DFT results

r2SCAN run on monoclinic Bi2CeLi3S6 in C2/m finished: volume = 22.0 Å³ per atom
HSE06 run on alpha-iron(II) molybdate finished: calculated least direct gap = 1.93 eV